formula; system; method; remark; result
amorphous HfO2 slab bearing 6.7 OH per square nanometer of surface; band of the symmetric C-H stretch of CH3 bonded to Si (3 modes per cell) at the reacting site after the step O-H* + SiMe3(NMe2) → O-SiMe3* + HNMe2, 1.2 nm² cell; r2SCAN+rVV10; "such values missed their lab check in r2SCAN+rVV10; one small patch, and a learned potential made the glass; the product may have lower forms"; "lowest harmonic frequency in the band 2994 cm⁻¹; highest harmonic frequency in the band 3009 cm⁻¹"
α-cristobalite SiO2(101) with 4.9 single silanols per nm²; "band of the bend of CH bonded to two C and Ru (mixed with the C-C stretch of CH bonded to two C and Ru; the 4th highest in wavenumber of 8 such; 2 modes per cell) at the reacting site after the step Ru(chd)(CO)3 → Ru(chd)(CO)2* + CO (chd = 1,3-cyclohexadiene), 1.6 nm² cell"; r2SCAN+rVV10; the product may have lower forms; band composition (share of the assigned motion) 56 %